{"formula": "HF-exposed β-Si3N4(10-10) with 4.5 NH2/nm² and 4.5 NH/nm², after 6.0 HF/nm² had adsorbed", "case": "1.32 nm² cell", "xc": "r²SCAN+rVV10", "mean Bader charge before the modification (surface N bonded to 1 H of the added atoms) [e]": -1.57, "mean Bader charge after the modification (surface N bonded to 1 H of the added atoms) [e]": -1.11}
{"formula": "initially bare 4H-SiC(11-20), after adsorbing 14.9 HF per nm²", "case": "1.07 nm² cell", "xc": "r²SCAN+rVV10", "remark": "a rebuilt layer, which a real surface needn't reach", "mean Bader charge before the modification (surface C bonded to 1 H of the added atoms) [e]": -2.82, "mean Bader charge after the modification (surface C bonded to 1 H of the added atoms) [e]": -2.24, "mean length of the intact back bonds to Si before the modification (surface C bonded to 1 H of the added atoms) [Å]": 1.849, "mean length of the intact back bonds to Si after the modification (surface C bonded to 1 H of the added atoms) [Å]": 1.863}
{"formula": "a rearranged form of fluorinated α-Al2O3(1-102), with terminal F and bridging F, after replacing 4.9 O per nm² by 2 F each", "case": "1.22 nm² cell", "xc": "r²SCAN+rVV10", "remark": "a rebuilt layer, which a real surface needn't reach", "mean Bader charge before the modification (lifted surface Al bonded to 3 F of the added atoms) [e]": 2.62, "mean Bader charge after the modification (lifted surface Al bonded to 3 F of the added atoms) [e]": 2.65, "mean length of the intact back bonds to F before the modification (lifted surface Al bonded to 3 F of the added atoms) [Å]": 1.814, "mean length of the intact back bonds to F after the modification (lifted surface Al bonded to 3 F of the added atoms) [Å]": 1.892}
{"formula": "initially clean Nb(110) after adsorption of 3.3 Br atoms per nm²", "case": "0.92 nm² cell", "xc": "r²SCAN+rVV10", "mean Bader charge before the modification (surface Nb bonded to 1 Br of the added atoms) [e]": -0.10, "mean Bader charge after the modification (surface Nb bonded to 1 Br of the added atoms) [e]": 0.10, "mean length of the intact back bonds to Nb before the modification (surface Nb bonded to 1 Br of the added atoms) [Å]": 2.827, "mean length of the intact back bonds to Nb after the modification (surface Nb bonded to 1 Br of the added atoms) [Å]": 2.843}